Calculated properties

r2SCAN+rVV10 run on hydroxylated α-cristobalite SiO2(101) (single silanols, 4.9 OH/nm²), band of the torsion of OH bonded to Si (the 3rd highest in wavenumber of 3 such; one mode per cell) at the reacting site after the step O-Mo(NMe2)3* → O-MoH(NMe2)2* + MeN=CH2 (earlier: Mo(NMe2)4 binds at O-H and loses NMe2 as HNMe2), A_cell = 1.6 nm² (remark: such values missed their lab check in r2SCAN+rVV10; the product may have lower forms) finished: harmonic vibrational wavenumber ν̃ = 500 cm⁻¹, harmonic frequency with H replaced by D = 360 cm⁻¹